Relaxed structures from a DFT study of the aqueous cleavage of the Si-Si bond of Si(SiH3)(OH)2-SiH3 (a cluster model of silicon) by OH⁻; 1 further explicit water

They can include metastable forms and fragments. Learned potentials proposed many of the starting structures.

The reactants' complex (11 H, 4 O and 3 Si atoms, charge -1, singlet), relaxed in B3LYP-D4 in a continuum of water:
18
pbc="F F F"
O 0.772 1.264 0.915
Si 0.602 -0.27 0.5
O -0.789 -1 1.1
Si 0.488 -0.474 -1.863
Si 2.332 -1.656 1.323
O -1.299 2.698 0.288
O -2.939 0.525 0.237
H -0.453 2.174 0.516
H -1.623 -0.551 0.818
H -0.664 0.294 -2.425
H 0.324 -1.883 -2.333
H 1.712 0.052 -2.537
H 2.411 -1.639 2.814
H 2.172 -3.083 0.913
H 3.663 -1.213 0.816
H -1.134 3.084 -0.585
H -2.419 1.37 0.186
H -3.156 0.308 -0.682

The products' complex (11 H, 4 O and 3 Si atoms, charge -1, singlet), relaxed in B3LYP-D4 in a continuum of water:
18
pbc="F F F"
O 0.206 -2.024 2.769
Si 0.203 -1.283 1.264
O -0.737 -2.414 0.461
Si -1.042 0.71 1.453
Si -0.578 0.534 -2.819
O 1.629 -1.014 0.636
O 2.495 1.434 0.254
H 0.791 -1.625 3.43
H 2.146 0.497 0.395
H -0.393 1.686 2.377
H -1.192 1.408 0.143
H -2.424 0.489 1.973
H -1.676 1.529 -2.756
H -0.296 0.204 -4.239
H -0.985 -0.7 -2.104
H 0.643 1.096 -2.193
H 2.059 1.737 -0.555
H -0.85 -2.263 -0.489

An intermediate (11 H, 4 O and 3 Si atoms, charge -1, singlet), relaxed in B3LYP-D4 in a continuum of water:
18
pbc="F F F"
O -1.407 -0.05 -1.09
Si -0.008 0.102 -0.124
O 1.503 -0.456 -0.677
Si 0.465 2.227 -1.295
Si -0.154 1.236 1.965
O -0.265 -1.517 0.648
O -0.334 -3.663 -0.989
H -1.912 -0.858 -0.909
H 1.729 -1.34 -0.346
H 1.605 3.025 -0.721
H -0.668 3.217 -1.295
H 0.826 2.118 -2.753
H -0.821 2.568 1.834
H 1.226 1.539 2.46
H -0.842 0.541 3.1
H -1.02 -1.553 1.252
H -0.297 -2.887 -0.367
H 0.376 -4.251 -0.692

An intermediate (11 H, 4 O and 3 Si atoms, charge -1, singlet), relaxed in B3LYP-D4 in a continuum of water:
18
pbc="F F F"
O -0.21 0.7 1.884
Si -1.207 -0.405 1.188
O -2.249 0.249 0.1
Si 0.046 -2.117 0.181
Si 2.224 1.261 -0.265
O -2.233 -0.966 2.356
O -1.017 1.192 -2.128
H 0.597 0.94 1.313
H -1.843 0.62 -0.727
H 1.158 -2.57 1.06
H 0.632 -1.656 -1.106
H -0.814 -3.299 -0.111
H 1.676 1.319 -1.699
H 3.119 2.492 -0.386
H 3.297 0.215 -0.552
H -1.841 -1.323 3.166
H -1.271 2.101 -2.353
H -0.062 1.248 -1.92
